GeTa2O6 in C2/c | r2SCAN meta-GGA | calculated bandgap 2.68 eV
rhombohedral Te$_3$Se$_3$ in No. 148 | HSE06 with spin-orbit coupling | calculated bandgap 1.61 eV [experimental value: Se0.5Te0.5 (alloy, P3121): optical gap 0.75 eV (approximate, nominal composition, optical absorption)]
orthorhombic Nb$_3$Mo$_2$Tc$_3$ in No. 47 | r2SCAN meta-GGA | calculated bandgap 0.00 eV
trigonal KMnHTe in No. 156 | HSE06 hybrid DFT | calculated bandgap 2.90 eV
π-SnS, ISPIN = 1 | r2SCANh | calculated bandgap 2.13 eV [experimental value: SnS (cubic, P213): optical gap 1.75 eV (film)]
hexagonal BP in No. 186 | DD-r2SCANH | calculated bandgap 2.10 eV [experimental value: BP (zincblende, F-43m): band gap 2.1 eV (300 K)]
monoclinic Mg$_3$N$_2$ in No. 12 | HSE06 hybrid DFT | calculated bandgap 1.77 eV [experimental value: Mg3N2 (anti-bixbyite, Ia-3): band gap 2.8 eV]
cubic Sc$_4$PtAu$_3$ in No. 229 | revTPSS | calculated bandgap 0.00 eV
monoclinic Ca$_2$Nb$_2$O$_7$ in No. 9 | DD-r2SCANH with spin-orbit coupling | calculated bandgap 3.66 eV [experimental value: Ca2Nb2O7 (phase not stated): band gap 4.3 eV (powder)]
K3C4S in P-3m1 | r2SCAN+rVV10 | calculated bandgap 0.00 eV
orthorhombic ZnSnN$_2$ in No. 26 | HSE06 hybrid DFT | calculated bandgap 1.31 eV
rhombohedral TaNS in No. 166 | HSE06 hybrid DFT | calculated bandgap 1.56 eV